First-principles data

r2SCAN predicts that TbCo2Ge2 (space group I4/mmm) has an electric field gradient (EFG) V<sub>zz</sub> at cobalt nuclei of 2.28 ×10²¹ V/m², an EFG asymmetry parameter η at the Co site of 0.93, a magnitude of C<sub>Q</sub>(Co) of 23.2 MHz, a highest zero-field quadrupole resonance frequency of the Co nuclei of 4.50 MHz, an electric field gradient (EFG) V<sub>zz</sub> at germanium nuclei of 8.12 ×10²¹ V/m² and an EFG asymmetry parameter η at the Ge site of 0.07.